Simulation summary

| Compound | Space group | Case | Theory | Mean density of states in a window of roughly ±0.4 eV centred on E_F [states/eV per atom] |
|---|---|---|---|---|
| NaInGe | F-43m | neutral In vacancy, 24-atom cell | LDA | 0.264 |
| Mg4Cu5Zn | P4/mmm | neutral Mg-on-Zn antisite, 40-atom cell | r2SCAN | 0.275 |
| Sr2IrPt3Al4 | P-4m2 | neutral Pt vacancy (4-fold site), 30-atom cell | PBEsol | 0.471 |
| cubic Mo4 Y1 Zr1 | #216 | substitutional niobium impurity at the zirconium site, 1/4 substitution | r2SCAN+SOC | 0.787 |